Computed values

compound; symmetry; case; functional; result
monoclinic Cu4NiS7Si2; #5; at p = 6 GPa; r2SCAN; "density of states within about 0.4 eV of the Fermi level 0.293 states/eV per atom; spin polarisation near the Fermi level -15.19 %; largest spin moment on one atom 1.145 μB"
monoclinic C2N5Ti6Zr; #8; uniaxial [010] strain of -1%; r2SCAN; "density of states within about 0.4 eV of the Fermi level 0.333 states/eV per atom; energy relative to the unstrained cell 1.681 meV/atom; uniaxial stress, positive in tension -5.545 GPa"
rhombohedral AgCo3NbNi; #160; -; HSE06; "density of states within about 0.4 eV of the Fermi level 0.495 states/eV per atom; spin polarisation near the Fermi level -36.70 %; largest spin moment on one atom 1.939 μB"
rhombohedral Bi2Sb6Sn3; #160; at p = 1 GPa; PBEsol; density of states within about 0.4 eV of the Fermi level 0.411 states/eV per atom
orthorhombic RhSn2; #64; (010) plane strained biaxially by -1%; PBEsol; "density of states within about 0.4 eV of the Fermi level 0.376 states/eV per atom; energy relative to the unstrained cell 2.770 meV/atom; mean in-plane stress, positive in tension -2.178 GPa"
monoclinic HfN4VZr2; #8; +1.5% strain along [100], no Poisson relaxation; PBEsol; "density of states within about 0.4 eV of the Fermi level 0.411 states/eV per atom; largest spin moment on one atom 0.993 μB; energy relative to the unstrained cell 3.481 meV/atom; uniaxial stress, positive in tension 6.802 GPa"
rhombohedral CrS2Sn; #166; up-up-down magnetic order; PBEsol; "density of states within about 0.4 eV of the Fermi level 0.553 states/eV per atom; spin polarisation near the Fermi level 18.98 %; largest spin moment on one atom 2.477 μB; energy relative to the parallel start -0.851 meV per Cr atom"
orthorhombic B6Nb5; #65; uniaxial [010] strain of +0.5%; PBEsol; "density of states within about 0.4 eV of the Fermi level 0.286 states/eV per atom; energy relative to the unstrained cell 0.388 meV/atom; uniaxial stress, positive in tension 2.470 GPa"
orthorhombic PtTaTe5; #63; (010) plane strained biaxially by +1.5%; r2SCAN+D3(BJ); "density of states within about 0.4 eV of the Fermi level 0.288 states/eV per atom; energy relative to the unstrained cell 5.781 meV/atom; mean in-plane stress, positive in tension 2.130 GPa"
orthorhombic Ga6Ta5; #65; at p = 5 GPa; WC; density of states within about 0.4 eV of the Fermi level 0.426 states/eV per atom
monoclinic Co3Ru7W2; #6; -; HSE06; density of states within about 0.4 eV of the Fermi level 0.543 states/eV per atom
tetragonal Al2CoCuRu2Ti2; #82; -; PBEsol; "density of states within about 0.4 eV of the Fermi level 0.462 states/eV per atom; energy relative to the P-4m2 order with 100% unlike pairs -17.29 meV/atom"